SnCdTeSe (P4/mmm), under 1 GPa by OFR2 -> DOS near EF (about ±0.2 eV) 0.168 states/eV per atom, mean Fermi velocity ⟨vF⟩ 7.738 10⁵ m/s
AuCu2GaS4 (C2) by PET-OMAD-S (machine-learned potential) -> E − E(I-42m ordering) -6.915 meV per atom
cubic Laves phase LaAl2 (Fd-3m) by PBEsol (remark: without LO-TO splitting) -> highest-frequency Γ mode without LO–TO splitting 329 1/cm
CoNiGa2 (P4mm) by rev-vdW-DF2 -> DOS near EF (about ±0.4 eV) 0.532 states/eV per atom
wolframite InTaO4, biaxial ε∥ = -2%, (010) plane by PBEsol -> median energy of optical excitations 7.422 eV, E_strain 8.976 meV per atom, avg. in-plane stress (+ = tension) -5.740 GPa
Lu2WMo (P4mm) by SCAN -> DOS near EF (about ±0.2 eV) 0.704 states/eV per atom, mean Fermi velocity ⟨vF⟩ 3.791 10⁵ m/s
AuSb3O6 (P2/m) by WC -> V/N 14.8 Å3/atom
Fe6IrGa (R-3m) by PET-OMat-S (machine-learned potential) -> C44 54.05 GPa, νH 0.303, longitudinal acoustic velocity (polycrystalline average) 4.770 km s⁻¹, polycrystalline shear wave velocity 2.537 km s⁻¹, ΘD (elastic) 364.9 K